First-principles data

The (110) surface of V3C (space group Cmcm) (8.4 Å thin film) was studied in HISS, where its work function equals 3.65 eV.
Pb substituting for Nb in D022 NbPd3 (space group I4/mmm) (1 in 9) was studied in DFT (PBEsol), where its substitution energy E_sub equals 0.99 eV.
Within DFT (r2SCAN), a neutral Tl-on-La antisite in LaHg2Tl (space group Fm-3m) (32 atoms/cell) is found to have an average outward displacement of the defect's nearest neighbors of -0.085 Å and a maximum change in position of a host atom of 0.085 Å.
Within PET-OMat-S (machine-learned potential), Nb2AgAuIn2 (space group Amm2) is found to have an average volume per atom of 19.3 A^3/atom.
Within HISS+SOC, Ta2SnO6 (space group C2/m) is found to have a calculated minimum direct band gap of 4.277 eV.
Within r²SCAN+rVV10, Mn3Ir2Pt10Ga (space group P4mm) (middle pair) (remark: doubtful: it includes the strain energy of another functional's geometry) is found to have a pair interaction energy (negative = attractive) of 0.161 eV.
Within TM, the (001) surface of pyrite-type zinc peroxide (4.9 Å thin film) is found to have an ionisation energy of 5.25 eV.
Ba2Ag2AsSb (space group P-6m2) was studied in DFT (r2SCAN), where its average volume per atom equals 29.9 A^3/atom.
Hf2Ta2C3 (space group R3m) was studied in DFT (r2SCAN), where its lattice constant a equals 3.204 Å and its unit-cell parameter c equals 31.05 Å.
Within DFT (r2SCAN), Zr substituting for Ca (site 1 of 3) in SrCa3Mg4 (space group P4/mmm) (16.7% Zr) is found to have a density of states within about 0.4 eV of the Fermi energy of 0.809 states/eV per atom.
Within optPBE-vdW, Ag substituting for Fe in FeSi (space group Pm-3m) (3.7% Ag) (remark: doubtful) is found to have a density of states within about 0.4 eV of the Fermi energy of 0.624 states/eV per atom.
Within DFT (r2SCAN), the (110) surface of RhCo (space group P4mm) (7.4 Å film) (remark: doubtful: it includes the strain energy of another functional's geometry) is found to have a surface energy of 2.25 J/m2.